DFT results

r2SCAN+U run on K3FeIF5 [P4/m] finished: largest atom-resolved magnetic moment = 3.90 μB, saturation magnetisation μ_0M_s = 0.00 T, energy advantage of parallel spin alignment over the best alternative arrangement = -108 meV per magnetic atom
DFT (r2SCAN) run on monoclinic Al5Co4Lu3 [Pm, no. 6] finished: largest atom-resolved magnetic moment = 0.57 μB, saturation magnetisation μ_0M_s = 0.01 T, magnitude of the spin polarisation P at the Fermi energy = 4 %
DFT (r2SCAN) run on rhombohedral MoCr3S6 [R-3, no. 148] finished: largest atom-resolved magnetic moment = 2.78 μB, saturation magnetisation μ_0M_s = 0.00 T, energy advantage of parallel spin alignment over the best alternative arrangement = -87 meV per magnetic atom
DFT-PBE run on orthorhombic Cu3Gd [Cmcm, no. 63] finished: largest atom-resolved magnetic moment = 6.94 μB, saturation magnetisation μ_0M_s = 0.00 T, magnitude of the spin polarisation P at the Fermi energy = 0.0 %, energy advantage of parallel spin alignment over the best alternative arrangement = -4 meV per magnetic atom
r2SCAN+rVV10 run on monoclinic NiSnO4H2 [P2_1/c, no. 14] finished: largest atom-resolved magnetic moment = 1.65 μB, saturation magnetisation μ_0M_s = 0.00 T, energy advantage of parallel spin alignment over the best alternative arrangement = -19.6 meV per magnetic atom
DFT (r2SCAN) run on ThFeCoAs2 [P4/nmm] finished: largest atom-resolved magnetic moment = 2.19 μB, saturation magnetisation μ_0M_s = 0.00 T, magnitude of the spin polarisation P at the Fermi energy = 0.0 %, energy advantage of parallel spin alignment over the best alternative arrangement = -28.8 meV per magnetic atom
r2SCAN+U run on monoclinic Cr3Na5O8 [C2, no. 5] finished: largest atom-resolved magnetic moment = 2.42 μB, saturation magnetisation μ_0M_s = 0.49 T, energy advantage of parallel spin alignment over the best alternative arrangement = 11 meV per magnetic atom
DFT (r2SCAN) run on triclinic Cu4Rb3O8 [P-1, no. 2] finished: largest atom-resolved magnetic moment = 0.10 μB, saturation magnetisation μ_0M_s = 0.05 T, magnitude of the spin polarisation P at the Fermi energy = 99 %, energy advantage of parallel spin alignment over the best alternative arrangement = 12 meV per magnetic atom